First-principles data

compound  case  method  remark  result
a-Ga₂O₃  O atom (of a hydroxyl; neighbours Ga at 1.82 Å (which has 4 O), Ga at 2.04 Å (4 O); H at 0.979 Å; 0.98 Å from the defect) at interstitial H (charge -1; as a hydroxyl; nearest metals Ga at 2.4 Å, Ga at 2.6 Å, Ga at 3.0 Å, Ga at 3.4 Å and Ga at 3.4 Å)  LAK ΔSCF on r2SCAN geometries  a learned potential made the glass; metals trap two of the electrons; includes a lasting rearrangement of the glass; without the cell's charged background, about 0.2 eV higher per unit of positive charge  O 1s binding energy relative to the average for oxygen in the defect-free film 1.10 eV
amorphous gallium zinc oxide with an atomic Ga:Zn ratio of 2:1  O atom (neighbours Ga at 1.81 Å (which has 4 O), Ga at 1.84 Å (5 O), Zn at 2.06 Å (4 O)), quenched, defect-free, sample ID 8  HSE06 ΔSCF on r2SCAN geometries  not checked against measurements; a learned potential made the glass  O 1s binding energy relative to the average for oxygen in the defect-free film -0.09 eV
a-Al₂O₃-coated a-InGaZn₄O₇  O atom (bonded to 2 Al at 1.73 to 1.78 Å and 1 Zn at 1.91 Å; 2.9 Å from the defect's centre; 0.8 Å into the amorphous Al2O3 from the interface) at an O vacancy with added 2 H (charge +2; 0.1 Å into the amorphous Al2O3 from the interface) in a stack  HSE06 ΔSCF  atoms' shifts narrowly missed their lab check; one small model of the interface; includes a wider rearrangement of the stack; atoms move off their sites  O 1s XPS peak shift toward higher binding energy from the average position inside the amorphous Al₂O₃ before the defect is introduced 0.40 eV
amorphous indium gallium oxide with an atomic In:Ga ratio of 1:5  O atom (neighbours Ga at 1.92 Å (which has 5 O), Ga at 1.94 Å (5 O), In at 2.11 Å (5 O), Ga at 2.18 Å (5 O); 2.43 Å from the defect) at an O vacancy holding two H (charge 0; as two H on metals; the missing O was bonded to 1 In and 2 Ga; nearest metals Ga at 2.0 Å, In at 2.0 Å, Ga at 2.4 Å, Ga at 3.0 Å and Ga at 3.2 Å)  HSE06 ΔSCF on r2SCAN geometries  not checked against measurements; a learned potential made the glass  O 1s binding energy relative to the average for oxygen in the defect-free film -0.37 eV
amorphous In-Ga-Zn oxide (In:Ga:Zn = 1:1:4)  O atom (neighbours Zn at 1.99 Å (which has 4 O), In at 2.14 Å (6 O), In at 2.21 Å (5 O), In at 2.44 Å (6 O); 2.55 Å from the defect) at an O vacancy holding one H (charge -1; as H on metal; the missing O was bonded to 1 In and 2 Zn; nearest metals Zn at 1.6 Å, Zn at 1.8 Å, In at 1.8 Å, In at 2.8 Å and Zn at 2.8 Å)  r2SCAN ΔSCF  not checked against measurements; a learned potential made the glass; metals trap two of the electrons, and in HSE06 such forms are almost never as stable as charge +1; without the cell's charged background, about 0.2 eV higher per unit of positive charge  O 1s binding energy relative to the average for oxygen in the defect-free film -0.73 eV
a-ZrO₂-coated a-Al₂O₃  O atom (bonded to 1 H at 0.97 Å and 3 Zr at 2.17 to 2.66 Å; bonded to the added H; 2.0 Å into the amorphous ZrO2 from the interface) at interstitial H (charge +1; 2.4 Å into the amorphous ZrO2 from the interface) in a stack  HSE06 ΔSCF  atoms' shifts narrowly missed their lab check; one small model of the interface  O 1s XPS peak shift toward higher binding energy from the average position inside the amorphous ZrO₂ before the defect is introduced 1.48 eV
OH-terminated α-Al₂O₃(1-102) with terminal and bridging OH densities of 4.1 and 4.1 nm⁻², respectively  O atom (bonded to H and C, and to Al of the surface; donating an H bond to O) of intact adsorbed acetic acid, surface coverage 0.82 nm⁻²  PBEsol ΔSCF on r2SCAN+rVV10 geometries  not checked against measurements; a bond of the surface opens  O 1s binding energy shift relative to O bonded to H and C in gas-phase AcOH -2.47 eV
a-HfO₂-coated a-SiO₂  O atom (bonded to 3 Hf at 2.05 to 2.11 Å; 2.5 Å from the defect's centre; 2.1 Å into the amorphous HfO2 from the interface) at an O vacancy with added H (charge -1; 1.6 Å into the amorphous HfO2 from the interface) in a stack  PBEsol ΔSCF on HSE06 geometries  atoms' shifts narrowly missed their lab check; one small model of the interface; includes a wider rearrangement of the stack; atoms move off their sites  defect-induced shift in the O 1s binding energy of the same atom -0.50 eV; initial-state contribution to the O 1s core-level shift relative to the same atom without the defect -0.50 eV; final-state component of the O 1s CLS vs. the same atom in the defect-free cell 0.00 eV
amorphous gallium zinc oxide with an atomic Ga:Zn ratio of 1:2  O atom (of a hydroxyl; neighbours Zn at 2.00 Å (which has 5 O), Zn at 2.03 Å (4 O); H at 0.974 Å; 0.97 Å from the defect) at interstitial H (charge -1; as a hydroxyl; nearest metals Zn at 2.4 Å, Zn at 2.4 Å, Zn at 2.7 Å, Zn at 2.9 Å and Ga at 3.3 Å)  HSE06 ΔSCF on r2SCAN geometries  a learned potential made the glass; metals trap two of the electrons, and in HSE06 such forms are almost never as stable as charge +1; includes a lasting rearrangement of the glass; without the cell's charged background, about 0.2 eV higher per unit of positive charge  O 1s binding energy relative to the average for oxygen in the defect-free film 0.21 eV
o-Hf₀.₅Zr₀.₅O₂(100)/a-SiO₂ heterostructure  O atom (bonded to 1 Si at 1.64 Å, 1 Hf at 2.16 Å and 1 Zr at 2.20 Å; 3.1 Å from the defect's centre; 0.1 Å into the orthorhombic Hf0.5Zr0.5O2 from the interface) at an O vacancy with added 2 H (charge +2; at the interface) in a stack  PBEsol ΔSCF on HSE06 geometries  atoms' shifts narrowly missed their lab check; one small model of the interface; the alloy is an ordered stand-in  defect-induced shift in the O 1s binding energy of the same atom 0.65 eV; initial-state contribution to the O 1s core-level shift relative to the same atom without the defect 0.72 eV; final-state component of the O 1s CLS vs. the same atom in the defect-free cell -0.07 eV
clean CoSi₂(111) with the surface stacking sequence Si/Co/Si  O atom (bonded to C; one of 7 alike) of intact adsorbed Co2(CO)8, surface coverage 0.91 nm⁻²  r2SCAN ΔSCF on r2SCAN+rVV10 geometries  not checked against measurements; at best metastable, as a reacted form is lower; a charge-transfer final state, so the main line may lie higher  ΔEB(O 1s) + Φ(adsorbate-free surface), relative to the average over 6 O bonded to C in gaseous Co₂(CO)₈ -1.64 eV; final-state (screening) part of the O 1s shift (relative to O bonded to C in gaseous Co2(CO)8, a mean over 6 such atoms, after adding the adsorbate-free surface's work function) -1.97 eV
amorphous gallium zinc oxide with an atomic Ga:Zn ratio of 1:5  O atom (of a hydroxyl; neighbours Zn at 2.01 Å (which has 4 O), Zn at 2.06 Å (4 O), Zn at 2.10 Å (4 O); H at 0.968 Å; 0.97 Å from the defect) at interstitial H (charge +1; as a hydroxyl; nearest metals Zn at 2.6 Å, Zn at 2.6 Å, Zn at 2.7 Å, Zn at 3.1 Å and Ga at 3.4 Å)  LAK ΔSCF on r2SCAN geometries  a learned potential made the glass; includes a lasting rearrangement of the glass; without the cell's charged background, about 0.2 eV higher per unit of positive charge  O 1s binding energy relative to the average for oxygen in the defect-free film 1.69 eV